First-principles data

Nb3Ge2(0001) surface (P6_3/mcm, No. 193) by the study of adsorption in HSE06+D4 (starting from r2SCAN's structures) -> H adsorption energy (HSE06+D4) -1.21 eV, N adsorption energy (HSE06+D4) -2.26 eV, HSE06-D4 adsorption energy of H relative to that of N 1.05 eV
Hf2SmN3(110) surface (I4/mmm, No. 139) by the study of adsorption in HSE06+D4 (starting from r2SCAN's structures) -> H adsorption energy (HSE06+D4) -0.65 eV, N adsorption energy (HSE06+D4) -0.40 eV, HSE06-D4 adsorption energy of H relative to that of N -0.25 eV
BaCuZn2 (Cmcm), (010) surface by the study of adsorption in HSE06+D4 (starting from r2SCAN's structures) -> H adsorption energy (HSE06+D4) -0.62 eV
InPdSr(101) surface (Pnma, No. 62) by the study of adsorption in HSE06+D4 (starting from r2SCAN's structures) -> H adsorption energy (HSE06+D4) -0.42 eV, S adsorption energy (HSE06+D4) -2.21 eV, HSE06-D4 adsorption energy of H relative to that of S 1.79 eV
Ag2Pd6S(010) surface (Cmmm, No. 65), slab: large by the study of adsorption in HSE06+D4 (starting from r2SCAN's structures) -> H adsorption energy (HSE06+D4) -0.81 eV
La2SrTe4(100) surface (I-42d, No. 122) by the study of adsorption in HSE06+D4 (starting from r2SCAN+rVV10's structures) (remark: at this coverage) -> H adsorption energy (HSE06+D4) 0.92 eV
Cu4YGe2(211) surface (P4_2/mnm, No. 136) by the study of adsorption in HSE06+D4 (starting from r2SCAN's structures) -> H adsorption energy (HSE06+D4) -0.46 eV, energy of adsorption of CO from the D4-corrected HSE06 hybrid functional -0.83 eV, E_ads(H) − E_ads(CO) (HSE06+D4) 0.38 eV
Ru4CaB4(110) surface (P4_2/n, No. 86) by the study of adsorption in HSE06+D4 (starting from r2SCAN's structures) -> H adsorption energy (HSE06+D4) -0.96 eV
α-NaFeO2-type SrHfN2 (R-3m), (10-14) surface by the study of adsorption in HSE06+D4 (starting from r2SCAN+rVV10's structures) (remark: at this coverage) -> H adsorption energy (HSE06+D4) -0.18 eV
Zr4Pt2N (Fd-3m), (111) surface by the study of adsorption in HSE06+D4 (starting from r2SCAN's structures) -> H adsorption energy (HSE06+D4) -1.22 eV
LiMgZr (P4/nmm), (001) surface by the study of adsorption in HSE06+D4 (starting from r2SCAN's structures) -> H adsorption energy (HSE06+D4) -0.69 eV, S adsorption energy (HSE06+D4) -3.28 eV, HSE06-D4 adsorption energy of H relative to that of S 2.59 eV
NbGe2 (P6222), (11-21) surface by the study of adsorption in HSE06+D4 (starting from r2SCAN's structures) -> H adsorption energy (HSE06+D4) -0.20 eV, S adsorption energy (HSE06+D4) -1.74 eV, HSE06-D4 adsorption energy of H relative to that of S 1.54 eV